Simulation summary

compound  symmetry  system  method  remark  surface energy [J/m2]
MgLaNi₂As₂ (11-20) surface  P-3m1  8.2 Å film  LDA  doubtful: it includes the strain energy of another functional's geometry  1.24